DFT results

PdF2 (Pbca) by rev-vdW-DF2 (remark: not checked against measurements; counts from a falsely ferromagnetic state of an element; open d shells are described poorly without a U) => enthalpy of formation at 298 K from solid Pd and F2 gas at 1 bar (harmonic approximation) -1.143 eV per atom
Pt3O4 (Pm-3n) by rev-vdW-DF2 (remark: not checked against measurements; open d shells are described poorly without a U) => enthalpy of formation at 298 K from solid Pt and O2 gas at 1 bar (harmonic approximation) -0.526 eV per atom